Simulation summary

When Si-substituted Hf₀.₅Zr₀.₅O₂ with the tetragonal P42/nmc structure and an Si cation fraction of 18.8% (stress-free, one quasi-random Hf13Zr13Si6O64 cell) is calculated with r²SCAN+rVV10 (remark: the tetragonal cell is distorted, and is tetragonal only on average), the V/N_cation is 32.67 Å³.